Relaxed structures from a DFT study of Sc on Zr's site at the coherent twin boundary through the cations on (111) in ZrN (Fm-3m)

They can include metastable forms and reference structures, such as a clean host or a free molecule. Learned potentials proposed many of the starting structures, and made any amorphous part.

A guest at one site (N126ScZr125), relaxed in r2SCAN:
252
Lattice="9.7285 0 0 -4.8643 8.4252 0 0 0 37.2119" pbc="T T T"
Zr 1.624 0.938 1.278
Zr 4.862 0.938 1.278
Zr 8.107 0.937 1.279
Zr -0.001 3.745 1.277
Zr 3.243 3.742 1.278
Zr 6.487 3.745 1.277
Zr -1.621 6.552 1.277
Zr 1.62 6.552 1.279
Zr 4.865 6.552 1.279
N 0.003 1.871 2.593
N 3.243 1.872 2.594
N 6.482 1.871 2.593
N -1.621 4.681 2.591
N 1.624 4.678 2.593
N 4.862 4.678 2.593
N -3.242 7.492 2.593
N -0.001 7.492 2.593
N 3.243 7.489 2.576
Zr 3.243 0.003 3.913
Zr -1.621 2.809 3.908
Zr 1.624 2.807 3.913
Zr 4.861 2.807 3.913
Zr -3.243 5.617 3.908
Zr 0 5.617 3.908
Zr 3.243 5.631 3.9
Zr 1.633 8.418 3.9
Zr 4.852 8.418 3.9
N 1.633 0.943 5.26
N 4.853 0.943 5.26
N 8.107 0.939 5.259
N 0.001 3.744 5.26
N 3.243 3.732 5.26
N 6.485 3.744 5.26
N -1.621 6.554 5.26
N 1.619 6.552 5.259
N 4.867 6.552 5.259
Zr 0.011 1.873 6.571
Sc 3.243 1.872 6.582
Zr 6.474 1.873 6.571
Zr -1.621 4.681 6.571
Zr 1.626 4.67 6.571
Zr 4.859 4.67 6.571
Zr -3.236 7.498 6.571
Zr -0.006 7.498 6.571
Zr 3.243 7.489 6.564
N 0 0 7.844
N 3.243 0.011 7.832
N 6.486 0 7.844
N -1.621 2.807 7.843
N 1.631 2.803 7.832
N 4.855 2.803 7.832
N -3.244 5.617 7.843
N 0.001 5.617 7.843
N 3.243 5.617 7.844
Zr 1.624 0.938 9.237
Zr 4.861 0.938 9.237
Zr 8.107 0.936 9.243
Zr -0.002 3.746 9.247
Zr 3.243 3.741 9.237
Zr 6.488 3.746 9.247
Zr -1.621 6.55 9.247
Zr 1.621 6.553 9.243
Zr 4.864 6.553 9.243
N 0.001 0 10.647
N 6.485 0 10.647
N -1.621 2.808 10.646
N 1.621 2.809 10.643
N 4.865 2.809 10.643
N -3.244 5.617 10.646
N 0.001 5.617 10.646
N 3.243 5.616 10.647
N -1.621 8.424 10.643
Zr 0 1.872 11.923
Zr 3.243 1.872 11.919
Zr 6.486 1.872 11.923
Zr -1.621 4.681 11.929
Zr 1.622 4.681 11.923
Zr 4.864 4.681 11.923
Zr -3.243 7.489 11.923
Zr 0 7.489 11.923
Zr 3.243 7.489 11.927
N 1.621 0.936 13.231
N 4.864 0.936 13.231
N 8.107 0.937 13.233
N 0.001 3.744 13.232
N 3.243 3.745 13.231
N 6.485 3.744 13.232
N -1.621 6.554 13.232
N 1.621 6.553 13.233
N 4.865 6.553 13.233
Zr 0 0 14.586
Zr 3.243 -0.001 14.585
Zr 6.486 0 14.586
Zr -1.621 2.808 14.586
Zr 1.621 2.809 14.585
Zr 4.865 2.809 14.585
Zr -3.244 5.617 14.586
Zr 0.001 5.617 14.586
Zr 3.243 5.617 14.586
N 0 1.872 15.906
N 3.243 1.872 15.905
N 6.485 1.872 15.906
N -1.621 4.681 15.906
N 1.621 4.68 15.906
N 4.864 4.68 15.906
N -3.243 7.489 15.906
N 0 7.489 15.906
N 3.243 7.489 15.906
Zr 1.622 0.936 17.218
Zr 4.864 0.936 17.218
Zr 8.107 0.936 17.219
Zr 0 3.745 17.219
Zr 3.243 3.744 17.218
Zr 6.486 3.745 17.219
Zr -1.621 6.553 17.219
Zr 1.621 6.553 17.219
Zr 4.864 6.553 17.219
N 0 0 18.548
N 3.243 0 18.548
N 6.486 0 18.548
N -1.621 2.808 18.548
N 1.621 2.808 18.548
N 4.864 2.808 18.548
N -3.243 5.617 18.548
N 0 5.617 18.548
N 3.243 5.617 18.548
Zr 0 1.872 19.877
Zr 3.243 1.872 19.877
Zr 6.486 1.872 19.877
Zr -1.621 4.681 19.877
Zr 1.621 4.681 19.877
Zr 4.864 4.681 19.877
Zr -3.243 7.489 19.877
Zr 0 7.489 19.877
Zr 3.243 7.489 19.878
N 1.621 0.936 21.19
N 4.864 0.936 21.19
N 8.107 0.936 21.19
N 0 3.744 21.19
N 3.243 3.744 21.19
N 6.486 3.744 21.19
N -1.621 6.553 21.19
N 1.621 6.553 21.19
N 4.864 6.553 21.19
Zr 0 0 22.511
Zr 3.243 0 22.511
Zr 6.486 0 22.511
Zr -1.621 2.809 22.511
Zr 1.621 2.808 22.511
Zr 4.864 2.808 22.511
Zr -3.243 5.617 22.511
Zr 0 5.617 22.511
Zr 3.243 5.617 22.511
N 0 1.872 23.863
N 3.243 1.872 23.863
N 6.486 1.872 23.863
N -1.621 4.681 23.863
N 1.622 4.681 23.863
N 4.864 4.681 23.863
N -3.243 7.489 23.863
N 0 7.489 23.863
N 3.243 7.489 23.863
Zr 1.621 0.936 25.171
Zr 4.864 0.936 25.171
Zr 8.107 0.936 25.171
Zr 0 3.745 25.171
Zr 3.243 3.745 25.171
Zr 6.486 3.745 25.171
Zr -1.621 6.553 25.171
Zr 1.621 6.553 25.171
Zr 4.864 6.553 25.171
N 0 0 26.452
N 3.243 0 26.452
N 6.486 0 26.452
N -1.621 2.809 26.452
N 1.622 2.808 26.452
N 4.864 2.808 26.452
N -3.243 5.617 26.452
N 0 5.617 26.452
N 3.243 5.617 26.452
Zr 0 1.872 27.854
Zr 3.243 1.872 27.855
Zr 6.486 1.872 27.854
Zr -1.621 4.681 27.854
Zr 1.621 4.681 27.854
Zr 4.864 4.681 27.854
Zr -3.243 7.489 27.854
Zr 0 7.489 27.854
Zr 3.243 7.489 27.854
N 0 0 29.256
N 3.243 0 29.257
N 6.486 0 29.256
N -1.621 2.808 29.256
N 1.621 2.808 29.257
N 4.864 2.808 29.257
N -3.243 5.617 29.256
N 0 5.617 29.256
N 3.243 5.617 29.256
Zr 1.62 0.935 30.534
Zr 4.865 0.935 30.534
Zr 8.107 0.937 30.536
Zr 0 3.745 30.535
Zr 3.243 3.746 30.534
Zr 6.486 3.745 30.535
Zr -1.621 6.553 30.535
Zr 1.621 6.553 30.536
Zr 4.865 6.553 30.536
N 0.001 1.872 31.844
N 3.243 1.872 31.845
N 6.484 1.872 31.844
N -1.621 4.681 31.846
N 1.622 4.68 31.844
N 4.864 4.68 31.844
N -3.242 7.49 31.844
N -0.001 7.49 31.844
N 3.243 7.489 31.845
Zr 0 0 33.197
Zr 6.486 0 33.197
Zr 1.62 2.809 33.198
Zr 4.866 2.809 33.198
Zr 8.107 2.806 33.198
Zr 0.002 5.618 33.198
Zr 3.243 5.617 33.197
Zr 6.484 5.618 33.198
Zr -1.621 8.423 33.198
N 1.622 0.936 34.517
N 4.864 0.936 34.517
N 8.107 0.938 34.518
N -0.001 3.745 34.518
N 3.243 3.744 34.517
N 6.486 3.745 34.518
N -1.621 6.552 34.518
N 1.62 6.552 34.518
N 4.866 6.552 34.518
Zr 0.001 1.872 35.83
Zr 3.243 1.872 35.832
Zr 6.485 1.872 35.83
Zr -1.621 4.681 35.83
Zr 1.622 4.68 35.83
Zr 4.864 4.68 35.83
Zr -3.242 7.49 35.83
Zr -0.001 7.49 35.83
Zr 3.243 7.489 35.823
N 6.487 0 37.16
N 9.728 0 37.16
N -1.621 2.807 37.157
N 1.621 2.809 37.159
N 4.865 2.809 37.159
N -3.244 5.617 37.157
N 0.001 5.617 37.157
N 3.243 5.618 37.16
N -1.621 8.424 37.159

A guest at one site (N126ScZr125), relaxed in r2SCAN:
252
Lattice="9.7285 0 0 -4.8643 8.4252 0 0 0 37.2119" pbc="T T T"
Zr 1.617 0.934 1.279
Zr 4.864 0.939 1.278
Zr 8.111 0.934 1.279
Zr 3.245 3.743 1.278
Zr 6.483 3.743 1.278
Zr 0 3.75 1.272
Zr -1.616 6.55 1.272
Zr 1.616 6.55 1.272
Zr 4.864 6.558 1.279
N 0 1.849 2.605
N 3.241 1.871 2.587
N 6.488 1.871 2.587
N -1.619 4.682 2.584
N 1.619 4.682 2.584
N 4.864 4.683 2.587
N -3.263 7.5 2.605
N 0 7.486 2.584
N 3.263 7.5 2.605
Sc 0 0 3.907
Zr 3.244 -0.001 3.903
Zr 6.485 -0.001 3.903
Zr -1.621 2.81 3.903
Zr 1.621 2.81 3.903
Zr 4.864 2.808 3.906
Zr -3.242 5.616 3.903
Zr 0 5.617 3.907
Zr 3.242 5.616 3.903
N 1.604 0.926 5.243
N 8.124 0.926 5.243
N 4.864 6.572 5.243
N 4.864 0.94 5.258
N 0 3.741 5.255
N 3.246 3.743 5.258
N 6.483 3.743 5.258
N -1.625 6.555 5.255
N 1.625 6.555 5.255
Zr 0 1.87 6.563
Zr 3.249 1.876 6.568
Zr 6.479 1.876 6.568
Zr -1.62 4.681 6.561
Zr 1.62 4.681 6.561
Zr 4.864 4.673 6.568
Zr -3.245 7.49 6.563
Zr 0 7.488 6.561
Zr 3.245 7.49 6.563
N 0 0 7.84
N 3.242 0 7.837
N 6.486 0 7.837
N -1.621 2.808 7.837
N 1.621 2.808 7.837
N 4.864 2.808 7.849
N -3.244 5.617 7.837
N 0 5.617 7.842
N 3.244 5.617 7.837
Zr 1.621 0.936 9.242
Zr 4.864 0.937 9.242
Zr 8.107 0.936 9.242
Zr 0 3.744 9.241
Zr 3.243 3.744 9.242
Zr 6.485 3.744 9.242
Zr -1.622 6.553 9.241
Zr 1.622 6.553 9.241
Zr 4.864 6.553 9.242
N 0 0 10.644
N 3.242 0 10.643
N 6.486 0 10.643
N -1.621 2.808 10.643
N 1.621 2.808 10.643
N 4.864 2.808 10.647
N -3.243 5.617 10.643
N 0 5.617 10.644
N 3.243 5.617 10.643
Zr 0 1.873 11.926
Zr 3.243 1.872 11.926
Zr 6.486 1.872 11.926
Zr -1.622 4.681 11.926
Zr 1.621 4.681 11.926
Zr 4.864 4.681 11.926
Zr -3.242 7.489 11.926
Zr 0 7.489 11.926
Zr 3.242 7.489 11.926
N 1.621 0.936 13.233
N 4.864 0.936 13.234
N 8.107 0.936 13.233
N 0 3.745 13.233
N 3.243 3.745 13.234
N 6.486 3.745 13.234
N -1.621 6.553 13.233
N 1.621 6.553 13.233
N 4.864 6.553 13.233
Zr 0 0 14.585
Zr 3.243 0 14.585
Zr 6.486 0 14.585
Zr -1.621 2.808 14.585
Zr 1.621 2.808 14.585
Zr 4.864 2.808 14.585
Zr -3.243 5.617 14.585
Zr 0 5.617 14.586
Zr 3.243 5.617 14.585
N 0 1.872 15.907
N 3.243 1.872 15.907
N 6.486 1.872 15.907
N -1.621 4.681 15.907
N 1.621 4.681 15.907
N 4.864 4.681 15.907
N -3.243 7.489 15.907
N 0 7.489 15.907
N 3.243 7.489 15.907
Zr 1.621 0.936 17.219
Zr 4.864 0.936 17.219
Zr 8.107 0.936 17.219
Zr 0 3.744 17.22
Zr 3.243 3.745 17.219
Zr 6.486 3.745 17.219
Zr -1.622 6.553 17.22
Zr 1.622 6.553 17.22
Zr 4.864 6.553 17.219
N 0 0 18.549
N 3.243 0 18.549
N 6.485 0 18.549
N -1.622 2.809 18.549
N 1.622 2.809 18.549
N 4.864 2.808 18.549
N -3.243 5.617 18.549
N 0 5.617 18.549
N 3.243 5.617 18.549
Zr 0 1.872 19.878
Zr 3.243 1.872 19.878
Zr 6.486 1.872 19.878
Zr -1.622 4.681 19.878
Zr 1.622 4.681 19.878
Zr 4.864 4.681 19.878
Zr -3.243 7.489 19.878
Zr 0 7.489 19.878
Zr 3.243 7.489 19.878
N 1.621 0.936 21.19
N 4.864 0.936 21.19
N 8.107 0.936 21.19
N 0 3.745 21.19
N 3.243 3.745 21.19
N 6.486 3.745 21.19
N -1.621 6.553 21.19
N 1.621 6.553 21.19
N 4.864 6.553 21.19
Zr 0 0 22.512
Zr 3.243 0 22.512
Zr 6.486 0 22.512
Zr -1.621 2.808 22.512
Zr 1.621 2.808 22.512
Zr 4.864 2.808 22.512
Zr -3.243 5.617 22.512
Zr 0 5.617 22.512
Zr 3.243 5.617 22.512
N 0 1.872 23.864
N 3.243 1.872 23.864
N 6.486 1.872 23.864
N -1.621 4.681 23.864
N 1.621 4.681 23.864
N 4.864 4.681 23.864
N -3.243 7.489 23.864
N 0 7.489 23.864
N 3.243 7.489 23.864
Zr 1.622 0.936 25.172
Zr 4.864 0.936 25.172
Zr 8.107 0.936 25.172
Zr 0 3.744 25.172
Zr 3.243 3.744 25.172
Zr 6.485 3.744 25.172
Zr -1.621 6.553 25.172
Zr 1.621 6.553 25.172
Zr 4.864 6.553 25.172
N 0 0 26.453
N 3.243 0 26.453
N 6.486 0 26.453
N -1.621 2.808 26.453
N 1.621 2.808 26.453
N 4.864 2.808 26.453
N -3.243 5.617 26.453
N 0 5.617 26.453
N 3.243 5.617 26.453
Zr 0 1.872 27.855
Zr 3.243 1.872 27.855
Zr 6.486 1.872 27.855
Zr -1.622 4.681 27.856
Zr 1.621 4.681 27.856
Zr 4.864 4.681 27.855
Zr -3.243 7.489 27.855
Zr 0 7.489 27.856
Zr 3.243 7.489 27.855
N 0 0 29.259
N 3.243 0 29.257
N 6.486 0 29.257
N -1.621 2.809 29.257
N 1.621 2.809 29.257
N 4.864 2.808 29.258
N -3.243 5.617 29.257
N 0 5.617 29.258
N 3.243 5.617 29.257
Zr 1.623 0.937 30.535
Zr 4.864 0.936 30.536
Zr 8.106 0.937 30.535
Zr 0 3.745 30.535
Zr 3.243 3.745 30.536
Zr 6.486 3.745 30.536
Zr -1.621 6.553 30.535
Zr 1.621 6.553 30.535
Zr 4.864 6.551 30.535
N 0 1.872 31.846
N 3.242 1.872 31.846
N 6.487 1.872 31.846
N -1.623 4.68 31.845
N 1.623 4.68 31.845
N 4.864 4.682 31.846
N -3.243 7.489 31.846
N 0 7.491 31.845
N 3.243 7.489 31.846
Zr 0 0 33.2
Zr -1.621 2.81 33.198
Zr 1.621 2.81 33.198
Zr 4.864 2.808 33.198
Zr -3.241 5.617 33.198
Zr 0 5.617 33.198
Zr 3.241 5.617 33.198
Zr -1.621 8.424 33.198
Zr 1.621 8.424 33.198
N 1.622 0.936 34.517
N 4.864 0.938 34.518
N 8.107 0.936 34.517
N 0 3.742 34.519
N 3.245 3.743 34.518
N 6.484 3.743 34.518
N -1.624 6.554 34.519
N 1.624 6.554 34.519
N 4.864 6.552 34.517
Zr 0 1.872 35.832
Zr 3.24 1.871 35.833
Zr 6.489 1.871 35.833
Zr -1.621 4.681 35.828
Zr 1.621 4.681 35.828
Zr 4.864 4.684 35.833
Zr -3.243 7.489 35.832
Zr 0 7.489 35.828
Zr 3.243 7.489 35.832
N 0 0 37.16
N -1.62 2.81 37.162
N 1.62 2.81 37.162
N 4.864 2.808 37.155
N -3.241 5.617 37.162
N 0 5.617 37.152
N 3.241 5.617 37.162
N -1.621 8.424 37.162
N 1.621 8.424 37.162

A guest at one site (N126ScZr125), relaxed in r2SCAN:
252
Lattice="9.7285 0 0 -4.8643 8.4252 0 0 0 37.2119" pbc="T T T"
Zr 1.621 0.936 1.279
Zr 4.864 0.937 1.278
Zr 8.107 0.937 1.278
Zr 0 3.744 1.278
Zr 3.243 3.744 1.278
Zr 6.486 3.745 1.277
Zr -1.622 6.553 1.278
Zr 1.621 6.553 1.277
Zr 4.865 6.553 1.278
N 0.001 1.872 2.592
N 3.242 1.872 2.592
N 6.486 1.873 2.591
N -1.622 4.68 2.591
N 1.621 4.679 2.59
N 4.865 4.68 2.591
N -3.243 7.49 2.592
N -0.001 7.49 2.59
N 3.244 7.49 2.59
Zr 3.244 -0.001 3.913
Zr 9.728 -0.001 3.913
Zr -1.621 2.808 3.911
Zr 1.621 2.81 3.913
Zr 4.864 2.808 3.911
Zr -3.243 5.617 3.911
Zr 0.001 5.617 3.907
Zr 3.242 5.617 3.907
Zr 1.621 8.424 3.907
N 1.621 0.936 5.261
N 4.862 0.938 5.263
N 8.11 0.938 5.263
N 0 3.742 5.263
N 3.243 3.742 5.263
N 6.486 3.745 5.261
N -1.624 6.554 5.263
N 1.621 6.553 5.253
N 4.867 6.554 5.263
Zr 0.008 1.868 6.589
Zr 3.235 1.868 6.589
Zr 6.486 1.872 6.57
Zr -1.621 4.681 6.57
Zr 1.621 4.683 6.567
Zr 4.864 4.681 6.57
Zr -3.243 7.498 6.589
Zr 0.002 7.488 6.567
Zr 3.24 7.488 6.567
N -1.621 2.808 7.849
N 1.621 2.812 7.848
N 4.864 2.808 7.849
N -3.243 5.617 7.849
N 0.001 5.618 7.849
N 3.241 5.618 7.849
N -1.618 8.423 7.848
N 1.621 8.423 7.849
N 4.861 8.423 7.848
Sc 1.621 0.936 9.248
Zr 4.866 0.929 9.248
Zr 8.106 0.929 9.248
Zr 0.006 3.75 9.248
Zr 3.237 3.75 9.248
Zr 6.486 3.745 9.248
Zr -1.614 6.555 9.248
Zr 1.621 6.553 9.248
Zr 4.857 6.555 9.248
N -1.621 2.808 10.647
N 1.621 2.812 10.649
N 4.864 2.808 10.647
N -3.243 5.617 10.647
N 0.001 5.618 10.647
N 3.241 5.618 10.647
N -1.618 8.423 10.649
N 1.621 8.424 10.647
N 4.861 8.423 10.649
Zr 0.008 1.868 11.908
Zr 3.235 1.868 11.908
Zr 6.486 1.872 11.926
Zr -1.621 4.681 11.926
Zr 1.621 4.683 11.929
Zr 4.864 4.681 11.926
Zr -3.243 7.498 11.908
Zr 0.002 7.488 11.929
Zr 3.24 7.488 11.929
N 1.621 0.936 13.235
N 4.862 0.938 13.233
N 8.109 0.938 13.233
N 0 3.742 13.233
N 3.243 3.742 13.233
N 6.486 3.745 13.235
N -1.624 6.554 13.233
N 1.621 6.553 13.244
N 4.867 6.554 13.233
Zr 3.244 -0.001 14.584
Zr 9.728 -0.001 14.584
Zr -1.621 2.808 14.585
Zr 1.621 2.809 14.584
Zr 4.864 2.808 14.585
Zr -3.243 5.617 14.585
Zr 0.001 5.617 14.589
Zr 3.242 5.617 14.589
Zr 1.621 8.424 14.589
N 0.001 1.872 15.904
N 3.242 1.872 15.904
N 6.486 1.873 15.905
N -1.622 4.68 15.905
N 1.621 4.679 15.906
N 4.865 4.68 15.905
N -3.243 7.49 15.904
N -0.001 7.49 15.906
N 3.244 7.49 15.906
Zr 1.621 0.936 17.218
Zr 4.864 0.937 17.219
Zr 8.107 0.937 17.219
Zr 0 3.744 17.219
Zr 3.243 3.744 17.219
Zr 6.486 3.745 17.219
Zr -1.622 6.553 17.219
Zr 1.621 6.553 17.22
Zr 4.865 6.553 17.219
N 0 0 18.548
N 3.243 0 18.548
N 6.486 0 18.549
N -1.621 2.808 18.549
N 1.621 2.808 18.548
N 4.864 2.808 18.549
N -3.243 5.617 18.549
N 0 5.617 18.549
N 3.243 5.617 18.549
Zr 0 1.872 19.877
Zr 3.243 1.872 19.877
Zr 6.486 1.872 19.877
Zr -1.621 4.681 19.877
Zr 1.621 4.68 19.878
Zr 4.864 4.681 19.877
Zr -3.243 7.489 19.877
Zr 0 7.489 19.878
Zr 3.243 7.489 19.878
N 1.621 0.936 21.19
N 4.864 0.936 21.19
N 8.107 0.936 21.19
N 0 3.744 21.19
N 3.243 3.744 21.19
N 6.486 3.745 21.189
N -1.622 6.553 21.19
N 1.621 6.553 21.189
N 4.865 6.553 21.19
Zr 0 0 22.51
Zr 3.243 0 22.51
Zr 6.486 -0.001 22.51
Zr -1.622 2.809 22.511
Zr 1.621 2.808 22.51
Zr 4.865 2.809 22.511
Zr -3.243 5.616 22.511
Zr 0 5.617 22.51
Zr 3.242 5.617 22.51
N 0.001 1.872 23.864
N 3.242 1.872 23.864
N 6.486 1.872 23.863
N -1.622 4.681 23.863
N 1.621 4.68 23.864
N 4.864 4.681 23.863
N -3.243 7.49 23.864
N 0 7.489 23.864
N 3.243 7.489 23.864
Zr 1.621 0.936 25.173
Zr 4.865 0.936 25.172
Zr 8.107 0.936 25.172
Zr 0 3.745 25.172
Zr 3.243 3.745 25.172
Zr 6.486 3.745 25.172
Zr -1.621 6.552 25.172
Zr 1.621 6.553 25.172
Zr 4.864 6.552 25.172
N 0 0 26.452
N 3.243 0 26.452
N 6.486 0 26.452
N -1.622 2.808 26.452
N 1.621 2.808 26.452
N 4.864 2.808 26.452
N -3.243 5.617 26.452
N 0 5.617 26.452
N 3.243 5.617 26.452
Zr 0 1.872 27.854
Zr 3.243 1.872 27.854
Zr 6.486 1.872 27.854
Zr -1.621 4.681 27.854
Zr 1.621 4.681 27.854
Zr 4.864 4.681 27.854
Zr -3.243 7.489 27.854
Zr 0 7.489 27.854
Zr 3.243 7.489 27.854
N 0 0 29.257
N 3.243 0 29.257
N 6.486 0 29.256
N -1.622 2.808 29.256
N 1.621 2.808 29.257
N 4.864 2.808 29.256
N -3.243 5.617 29.256
N 0 5.617 29.256
N 3.243 5.617 29.256
Zr 1.621 0.936 30.535
Zr 4.865 0.936 30.536
Zr 8.107 0.936 30.536
Zr 0 3.745 30.536
Zr 3.243 3.745 30.536
Zr 6.486 3.745 30.536
Zr -1.621 6.552 30.536
Zr 1.621 6.553 30.536
Zr 4.864 6.552 30.536
N 0.001 1.872 31.845
N 3.242 1.872 31.845
N 6.486 1.872 31.845
N -1.621 4.681 31.845
N 1.621 4.681 31.845
N 4.864 4.681 31.845
N -3.243 7.49 31.845
N 0 7.489 31.845
N 3.243 7.489 31.845
Zr 0 0 33.198
Zr 3.243 0 33.198
Zr 6.486 0 33.198
Zr -1.622 2.809 33.197
Zr 1.621 2.808 33.198
Zr 4.865 2.809 33.197
Zr -3.243 5.616 33.197
Zr 0 5.617 33.198
Zr 3.242 5.617 33.198
N 1.621 0.936 34.518
N 4.864 0.936 34.518
N 8.107 0.936 34.518
N 0 3.744 34.518
N 3.243 3.744 34.518
N 6.486 3.745 34.519
N -1.622 6.553 34.518
N 1.621 6.553 34.519
N 4.865 6.553 34.518
Zr 0 1.872 35.831
Zr 3.243 1.872 35.831
Zr 6.486 1.872 35.831
Zr -1.621 4.681 35.831
Zr 1.621 4.68 35.83
Zr 4.864 4.681 35.831
Zr -3.243 7.489 35.831
Zr 0 7.489 35.83
Zr 3.243 7.489 35.83
N 0 0 37.16
N 3.243 0 37.16
N 6.486 0 37.16
N -1.621 2.808 37.159
N 1.621 2.808 37.16
N 4.864 2.808 37.159
N -3.243 5.617 37.159
N 0 5.617 37.16
N 3.243 5.617 37.16
